{"formula": "BaAs2", "sg": "P21/m", "xc": "DFT-r2SCAN", "lowest optical-branch frequency at the BZ center (negative for an imaginary mode) [1/cm]": 48.86}
{"formula": "CaMg6In2", "sg": "No. 123", "xc": "DFT-HSE06", "atomic volume [Å^3/atom]": 25.3}
{"formula": "B19 MoRh", "xc": "DFT-PBEsol", "transverse elastic wave velocity in the polycrystal [km/s]": 3.617, "elastic Debye temperature θ_D [K]": 494.9}
{"formula": "Pt4AuCu", "sg": "P4/mmm", "xc": "PET-MAD-S 1.6 (machine-learned potential)", "formation energy per atom [eV per atom]": -0.04}
{"formula": "Ga3AlPSb3", "sg": "No. 25", "xc": "DFT-PBEsol", "lowest optical-branch frequency at the BZ center (negative for an imaginary mode) [1/cm]": 47.45}
{"formula": "GaAlNP", "sg": "No. 9", "xc": "DFT-HSE06", "theoretical bandgap energy [eV]": 2.48}
{"formula": "Rb2LiRhBr6", "sg": "No. 164", "xc": "DFT-PBEsol", "remark": "without LO-TO splitting", "highest optical phonon frequency at Γ [1/cm]": 291}
{"formula": "AuCu4Sn", "sg": "F-43m", "xc": "AM05+SOC", "average DOS within approximately ±0.2 eV of the Fermi level [states/eV per atom]": 0.355}